Calculated properties

We ran DFT-r2SCAN on H6 Li3 Na1 Rb2 (#5) and found that its mean distance from Na to its 5 nearest neighbours is 2.222 Å and its mean distance from Li to its 5 nearest neighbours is 2.066 Å. We ran DFT-r2SCAN on YNaS2 (P2/m) and found that its mean distance from Na to its 5 nearest neighbours is 2.924 Å.